N2H4* → NH2NH* + H* on Mo(110) precovered with 3.6 Br/nm², simulation cell of 1.12 nm² in the surface plane by harmonic transition-state theory on r²SCAN+rVV10//rev-vdW-DF2 (remark: the same calculation in rev-vdW-DF2 missed its lab check on clean surfaces' barriers) -> lg(k_fwd/s⁻¹) at 200 °C 8.1, lg(k_fwd/s⁻¹) at 300 °C 9.0, lg(k_fwd/s⁻¹) at 400 °C 9.6, log10 of the reverse rate coefficient in s⁻¹ per surface site at 300 °C, for unit coverages of the reacting species -1.4
cleavage of oxygen from surface-bound HCHO, with CH2 and O both staying adsorbed, on tetragonal WSi2(112) terminated by silicon by harmonic transition-state theory on r²SCAN+rVV10//rev-vdW-DF2 (remark: the same calculation in rev-vdW-DF2 missed its lab check on barriers; the surface itself rearranges) -> lg(k_fwd/s⁻¹) at 200 °C 4.2, lg(k_fwd/s⁻¹) at 300 °C 5.8, lg(k_fwd/s⁻¹) at 400 °C 6.9, log10 of the reverse rate coefficient in s⁻¹ per surface site at 300 °C, for unit coverages of the reacting species -3.9, common logarithm of the reaction probability per molecule striking the surface from the gas at 300 °C 0.0
reaction Al(hfac)(CH3)* → Al(hfac)* + CH3* on Rh(111), hfac: hexafluoroacetylacetonate by harmonic transition-state theory on optB88-vdW//rev-vdW-DF2 (remark: the same calculation in rev-vdW-DF2 missed its lab check on barriers) -> lg(k_fwd/s⁻¹) at 200 °C 4.8, lg(k_fwd/s⁻¹) at 300 °C 6.0, lg(k_fwd/s⁻¹) at 400 °C 6.9, log10 of the reverse rate coefficient in s⁻¹ per surface site at 300 °C, for unit coverages of the reacting species 11.5
SiHCH3* → SiCH3* + H* on the Si-terminated Mo3Si(110) surface by harmonic transition-state theory on rev-vdW-DF2 (remark: this method missed its lab check on barriers) -> lg(k_fwd/s⁻¹) at 200 °C 10.7, lg(k_fwd/s⁻¹) at 300 °C 11.3, lg(k_fwd/s⁻¹) at 400 °C 11.6
the reaction NC(O)O* → NCO* + O* on Cu(111) by harmonic transition-state theory on rev-vdW-DF2 (remark: this method missed its lab check on barriers) -> lg(k_fwd/s⁻¹) at 200 °C 10.4, lg(k_fwd/s⁻¹) at 300 °C 10.9, lg(k_fwd/s⁻¹) at 400 °C 11.2, log10 of the reverse rate coefficient in s⁻¹ per surface site at 300 °C, for unit coverages of the reacting species 2.9
reaction tmeda* → CH3N(CH3)CH2CHN(CH3)CH3* + H* on Ni/Si-terminated NiSi(010) (axes b < a < c), tmeda: tetramethylethylenediamine by harmonic transition-state theory on r²SCAN+rVV10//rev-vdW-DF2 (remark: the same calculation in rev-vdW-DF2 missed its lab check on barriers) -> lg(k_fwd/s⁻¹) at 200 °C 2.9, lg(k_fwd/s⁻¹) at 300 °C 4.8, lg(k_fwd/s⁻¹) at 400 °C 6.2, log10 of the reverse rate coefficient in s⁻¹ per surface site at 300 °C, for unit coverages of the reacting species -4.5, common logarithm of the reaction probability per molecule striking the surface from the gas at 300 °C 0.0
elementary step CH3NH* → CH2NH* + H* at the Hf/N-terminated (100) surface of HfN by harmonic transition-state theory on r²SCAN+rVV10//rev-vdW-DF2 (remark: the same calculation in rev-vdW-DF2 missed its lab check on barriers; the program warned about an electronic state) -> lg(k_fwd/s⁻¹) at 200 °C 4.7, lg(k_fwd/s⁻¹) at 300 °C 6.2, lg(k_fwd/s⁻¹) at 400 °C 7.2, log10 of the reverse rate coefficient in s⁻¹ per surface site at 300 °C, for unit coverages of the reacting species 3.6
CH3C(CH2)CH3 ligand detachment from Rh(CH3C(CH2)CH3)F5* to give RhF5* and CH3C(CH2)CH3* on the Al/Rh termination of RhAl(110) by harmonic transition-state theory on RPBE//rev-vdW-DF2 (remark: only an estimate, as no saddle converged) -> lg(k_fwd/s⁻¹) at 200 °C 8.7, lg(k_fwd/s⁻¹) at 300 °C 9.5, lg(k_fwd/s⁻¹) at 400 °C 10.1, log10 of the reverse rate coefficient in s⁻¹ per surface site at 300 °C, for unit coverages of the reacting species 3.1
the reaction HBr* → Br* + H* on Si-terminated C54-TiSi2(111) precovered with 8.8 Br per nm², 1.36 nm² cell by harmonic transition-state theory on r²SCAN+rVV10//rev-vdW-DF2 (remark: the same calculation in rev-vdW-DF2 missed its lab check on clean surfaces' barriers; the surface itself rearranges; an adsorbed state may be short-lived; the layer has a lower arrangement that the search missed; the layer rearranges into a higher form than its reference, and a lower one may exist; the search may have missed a lower arrangement of the layer; may include a further rebuilding of the surface; the layer is metastable) -> lg(k_fwd/s⁻¹) at 200 °C 1.1, lg(k_fwd/s⁻¹) at 300 °C 3.0, lg(k_fwd/s⁻¹) at 400 °C 4.4
dissociation of H from adsorbed SiH3OC(CH3)(CHC(CH3)(O)), leaving SiH2OC(CH3)(CHC(CH3)(O))* with H* also adsorbed, at Ir(211) by harmonic transition-state theory on RPBE//rev-vdW-DF2 (remark: a lower, chelated state may have been missed; it probably has a faster way to split; the saddle is mainly another motion than the bond's breaking) -> lg(k_fwd/s⁻¹) at 200 °C 8.7, lg(k_fwd/s⁻¹) at 300 °C 9.3, lg(k_fwd/s⁻¹) at 400 °C 9.7
CH3NH2* → CH2NH2* + H* on the Al-terminated RuAl(100) surface by harmonic transition-state theory on optB88-vdW//rev-vdW-DF2 (remark: the same calculation in rev-vdW-DF2 missed its lab check on barriers; the program warned about an electronic state) -> lg(k_fwd/s⁻¹) at 200 °C -2.4, lg(k_fwd/s⁻¹) at 300 °C 0.2, lg(k_fwd/s⁻¹) at 400 °C 2.0
the reaction Ru(cymene)(chd)* → Ru(cyclo[C(C(CH3)2)CHCHC(CH3)CHCH])(chd)* + H* on Ru(0001) precovered with 3.8 NH per nm², 1.59 nm² cell, chd: 1,3-cyclohexadiene, cymene: p-cymene by harmonic transition-state theory on rev-vdW-DF2 (remark: this method missed its lab check on clean surfaces' barriers; the barrier may be too high, as the path starts above the reactants' lowest state; may be too fast, as any rise to the separated fragments isn't counted) -> lg(k_fwd/s⁻¹) at 200 °C 9.4, lg(k_fwd/s⁻¹) at 300 °C 10.0, lg(k_fwd/s⁻¹) at 400 °C 10.5
cleavage of chlorine from surface-bound SiCl3N(CH3)2, with SiCl2N(CH3)2 and Cl both staying adsorbed, on tetragonal MoSi2(112) terminated by silicon by harmonic transition-state theory on rev-vdW-DF2 (remark: this method missed its lab check on barriers; the saddle is mainly another motion than the bond's breaking) -> lg(k_fwd/s⁻¹) at 200 °C 5.5, lg(k_fwd/s⁻¹) at 300 °C 6.7, lg(k_fwd/s⁻¹) at 400 °C 7.5, log10 of the reverse rate coefficient in s⁻¹ per surface site at 300 °C, for unit coverages of the reacting species -5.4, common logarithm of the reaction probability per molecule striking the surface from the gas at 300 °C -3.9
the reaction HMe-amd* → Me-amd* + H* on Ni(111), HMe-amd: N,N'-dimethylacetamidine, Me-amd: N,N'-dimethylacetamidinate by harmonic transition-state theory on r²SCAN+rVV10//rev-vdW-DF2 (remark: the same calculation in rev-vdW-DF2 missed its lab check on barriers) -> lg(k_fwd/s⁻¹) at 200 °C 9.5, lg(k_fwd/s⁻¹) at 300 °C 10.4, lg(k_fwd/s⁻¹) at 400 °C 11.0, log10 of the reverse rate coefficient in s⁻¹ per surface site at 300 °C, for unit coverages of the reacting species 4.2, common logarithm of the reaction probability per molecule striking the surface from the gas at 300 °C 0.0
the reaction SiHF3* → SiF3* + H* on Si/Ti-terminated Ti5Si3(0001) by harmonic transition-state theory on RPBE//rev-vdW-DF2 (remark: the program warned about an electronic state; its magnetic state may differ from rev-vdW-DF2's; the barrier may be too low, as DFT didn't follow the whole path; it probably has a faster way to split) -> lg(k_fwd/s⁻¹) at 200 °C 10.9, lg(k_fwd/s⁻¹) at 300 °C 11.3, lg(k_fwd/s⁻¹) at 400 °C 11.7
transfer of SiH3 from adsorbed cyclo[C(CH3)(SiH3)CHCHCHCH] to the Si-terminated (011) face of PtSi (axis order b < a < c) to leave an adsorbed MeCp ligand by harmonic transition-state theory on RPBE//rev-vdW-DF2 -> lg(k_fwd/s⁻¹) at 200 °C 0.8, lg(k_fwd/s⁻¹) at 300 °C 2.8, lg(k_fwd/s⁻¹) at 400 °C 4.2, log10 of the reverse rate coefficient in s⁻¹ per surface site at 300 °C, for unit coverages of the reacting species -6.1, common logarithm of the reaction probability per molecule striking the surface from the gas at 300 °C -12.4
reaction RuCl4* + Si* → RuCl3* + SiCl* on Ru/Si-terminated CsCl-type RuSi(110) by harmonic transition-state theory on optB88-vdW//rev-vdW-DF2 (remark: the same calculation in rev-vdW-DF2 missed its lab check on barriers; the barrier may be too low, as DFT didn't follow the whole path) -> log₁₀(k_1/s⁻¹), forward step, per site with θ = 1 for each adsorbed reactant, T = 200 °C 7.8, log₁₀(k_1/s⁻¹), forward step, per site with θ = 1 for each adsorbed reactant, T = 300 °C 8.7, log₁₀(k_1/s⁻¹), forward step, per site with θ = 1 for each adsorbed reactant, T = 400 °C 9.2, log10 of the reverse rate coefficient in s⁻¹ per surface site at 300 °C, for unit coverages of the reacting species 2.4
scission of CHC* into C2* and H* on γ-TiAl(110) terminated by Al by harmonic transition-state theory on RPBE//rev-vdW-DF2 -> lg(k_fwd/s⁻¹) at 200 °C -0.1, lg(k_fwd/s⁻¹) at 300 °C 2.3, lg(k_fwd/s⁻¹) at 400 °C 3.9, log10 of the reverse rate coefficient in s⁻¹ per surface site at 300 °C, for unit coverages of the reacting species 4.3
the reaction MoO2(NH2)Br* → MoO2(NH2)* + Br* on Mo/N-terminated β-Mo2N(001) by harmonic transition-state theory on RPBE//rev-vdW-DF2 -> lg(k_fwd/s⁻¹) at 200 °C 10.0, lg(k_fwd/s⁻¹) at 300 °C 10.5, lg(k_fwd/s⁻¹) at 400 °C 10.9, log10 of the reverse rate coefficient in s⁻¹ per surface site at 300 °C, for unit coverages of the reacting species 12.0
SiHN(C(CH3)(NCH3))(CH3)* → Me-amd* + SiH* on Si-terminated RhSi(011) (MnP-type, b < a < c), Me-amd: N,N'-dimethylacetamidinate by harmonic transition-state theory on RPBE//rev-vdW-DF2 (remark: the saddle has no imaginary mode on a rigid slab) -> lg(k_fwd/s⁻¹) at 200 °C 5.0, lg(k_fwd/s⁻¹) at 300 °C 6.3, lg(k_fwd/s⁻¹) at 400 °C 7.2, log10 of the reverse rate coefficient in s⁻¹ per surface site at 300 °C, for unit coverages of the reacting species 6.7
CHNC* → CH* + CN* on Co/Si-terminated CoSi(100) by harmonic transition-state theory on rev-vdW-DF2 (remark: this method missed its lab check on barriers) -> lg(k_fwd/s⁻¹) at 200 °C 3.5, lg(k_fwd/s⁻¹) at 300 °C 5.3, lg(k_fwd/s⁻¹) at 400 °C 6.5, log10 of the reverse rate coefficient in s⁻¹ per surface site at 300 °C, for unit coverages of the reacting species 3.9
the reaction Ti(N(CH3)2)2(NH)Cl2* → Ti(N(CH3)2)2(HCl)NCl* on N/Ti-terminated TiN(100) by harmonic transition-state theory on optB88-vdW//rev-vdW-DF2 (remark: the same calculation in rev-vdW-DF2 missed its lab check on barriers) -> lg(k_fwd/s⁻¹) at 200 °C -5.3, lg(k_fwd/s⁻¹) at 300 °C -2.0, lg(k_fwd/s⁻¹) at 400 °C 0.4, log10(k_−1/s⁻¹), reverse step, T = 300 °C 12.0
reaction WH2Cp2* + O* → WH2(cyclo[CCHCHCHCH])(Cp)* + OH* on W(110) by harmonic transition-state theory on r²SCAN+rVV10//rev-vdW-DF2 (remark: the same calculation in rev-vdW-DF2 missed its lab check on barriers; the barrier may be far too high, as the path may not begin at the reactant's lowest pose) -> log₁₀(k_1/s⁻¹), forward step, per site with θ = 1 for each adsorbed reactant, T = 200 °C -5.5, log₁₀(k_1/s⁻¹), forward step, per site with θ = 1 for each adsorbed reactant, T = 300 °C -2.2, log₁₀(k_1/s⁻¹), forward step, per site with θ = 1 for each adsorbed reactant, T = 400 °C 0.1, log10 of the reverse rate coefficient in s⁻¹ per surface site at 300 °C, for unit coverages of the reacting species 2.1
the reaction Co(tmeda)Cl2* → CoCl2* + tmeda* on Si-terminated CoSi2(111), tmeda: tetramethylethylenediamine by harmonic transition-state theory on RPBE//rev-vdW-DF2 (remark: the barrier may be far too high, as the path may not begin at the reactant's lowest pose; only an estimate, as no saddle converged) -> lg(k_fwd/s⁻¹) at 200 °C 3.0, lg(k_fwd/s⁻¹) at 300 °C 4.4, lg(k_fwd/s⁻¹) at 400 °C 5.4, log10 of the reverse rate coefficient in s⁻¹ per surface site at 300 °C, for unit coverages of the reacting species 1.7, common logarithm of the reaction probability per molecule striking the surface from the gas at 300 °C -10.9
the reaction Co(CH2CHCH2)(CO)3* + O* → Co(CH2CHCH)(CO)3* + OH* on Co(0001) by harmonic transition-state theory on r²SCAN+rVV10//rev-vdW-DF2 (remark: the same calculation in rev-vdW-DF2 missed its lab check on barriers; its magnetic state may differ from rev-vdW-DF2's) -> log₁₀(k_1/s⁻¹), forward step, per site with θ = 1 for each adsorbed reactant, T = 200 °C 4.7, log₁₀(k_1/s⁻¹), forward step, per site with θ = 1 for each adsorbed reactant, T = 300 °C 6.2, log₁₀(k_1/s⁻¹), forward step, per site with θ = 1 for each adsorbed reactant, T = 400 °C 7.3, log10 of the reverse rate coefficient in s⁻¹ per surface site at 300 °C, for unit coverages of the reacting species 2.0
Al–CH3 bond cleavage in adsorbed Al(CH3), giving Al* + CH3*, on Al/Ni-terminated NiAl(110) by harmonic transition-state theory on RPBE//rev-vdW-DF2 -> lg(k_fwd/s⁻¹) at 200 °C -6.9, lg(k_fwd/s⁻¹) at 300 °C -3.6, lg(k_fwd/s⁻¹) at 400 °C -1.3, log10 of the reverse rate coefficient in s⁻¹ per surface site at 300 °C, for unit coverages of the reacting species 11.6
elementary step CH3N(C)CHCHN(CH2)CH2* → CH2N(CH2)CHCH* + CH3NC* on Ni-terminated δ-phase Ni2Si(100) (b < a < c setting) by harmonic transition-state theory on RPBE//rev-vdW-DF2 -> lg(k_fwd/s⁻¹) at 200 °C 0.7, lg(k_fwd/s⁻¹) at 300 °C 2.9, lg(k_fwd/s⁻¹) at 400 °C 4.5, log10 of the reverse rate coefficient in s⁻¹ per surface site at 300 °C, for unit coverages of the reacting species -1.5
reaction Ni(Me-amd)2* → Ni(CH3NC(CH2)NCH3)(Me-amd)* + H* on Si-terminated NiSi2(111), Me-amd: N,N'-dimethylacetamidinate by harmonic transition-state theory on rev-vdW-DF2 (remark: this method missed its lab check on barriers) -> lg(k_fwd/s⁻¹) at 200 °C 3.3, lg(k_fwd/s⁻¹) at 300 °C 4.8, lg(k_fwd/s⁻¹) at 400 °C 5.9, log10 of the reverse rate coefficient in s⁻¹ per surface site at 300 °C, for unit coverages of the reacting species 5.9, common logarithm of the reaction probability per molecule striking the surface from the gas at 300 °C 0.0
the reaction AlBr* + H* → Al* + HBr* on Al-terminated Al3Ti(110) by harmonic transition-state theory on r²SCAN+rVV10//rev-vdW-DF2 (remark: the same calculation in rev-vdW-DF2 missed its lab check on barriers; only an estimate, as no saddle converged) -> log₁₀(k_1/s⁻¹), forward step, per site with θ = 1 for each adsorbed reactant, T = 200 °C -7.6, log₁₀(k_1/s⁻¹), forward step, per site with θ = 1 for each adsorbed reactant, T = 300 °C -3.9, log₁₀(k_1/s⁻¹), forward step, per site with θ = 1 for each adsorbed reactant, T = 400 °C -1.3, log10 of the reverse rate coefficient in s⁻¹ per surface site at 300 °C, for unit coverages of the reacting species 10.6
surface reaction Co(TMEDA)Cl2(ads) + Al(CH3)2(ads) → Co(TMEDA)Cl(ads) + Al(CH3)2Cl(ads) on CoAl(110) with Al/Co termination, tmeda: tetramethylethylenediamine by harmonic transition-state theory on RPBE//rev-vdW-DF2 (remark: may include the slab's own magnetism; only an estimate, as no saddle converged) -> log₁₀(k_1/s⁻¹), forward step, per site with θ = 1 for each adsorbed reactant, T = 200 °C 5.2, log₁₀(k_1/s⁻¹), forward step, per site with θ = 1 for each adsorbed reactant, T = 300 °C 6.1, log₁₀(k_1/s⁻¹), forward step, per site with θ = 1 for each adsorbed reactant, T = 400 °C 6.8
the reaction NbBr5* + SiI3* → NbBr4* + SiBrI3* on Si-terminated NbSi2(10-12) by harmonic transition-state theory on r²SCAN+rVV10//rev-vdW-DF2 (remark: the same calculation in rev-vdW-DF2 missed its lab check on barriers; further bonds break past the saddle) -> log₁₀(k_1/s⁻¹), forward step, per site with θ = 1 for each adsorbed reactant, T = 200 °C 1.3, log₁₀(k_1/s⁻¹), forward step, per site with θ = 1 for each adsorbed reactant, T = 300 °C 3.3, log₁₀(k_1/s⁻¹), forward step, per site with θ = 1 for each adsorbed reactant, T = 400 °C 4.7, log10 of the reverse rate coefficient in s⁻¹ per surface site at 300 °C, for unit coverages of the reacting species 7.0
dissociation of adsorbed IrCl(CO)3 into adsorbed Ir(CO)3 and an adsorbed Cl atom on Si-terminated IrSi(011) (axes b < a < c) by harmonic transition-state theory on r²SCAN+rVV10//rev-vdW-DF2 (remark: the same calculation in rev-vdW-DF2 missed its lab check on barriers; it probably has a faster way to split) -> lg(k_fwd/s⁻¹) at 200 °C 8.6, lg(k_fwd/s⁻¹) at 300 °C 9.1, lg(k_fwd/s⁻¹) at 400 °C 9.4, log10 of the reverse rate coefficient in s⁻¹ per surface site at 300 °C, for unit coverages of the reacting species 0.9, common logarithm of the reaction probability per molecule striking the surface from the gas at 300 °C 0.0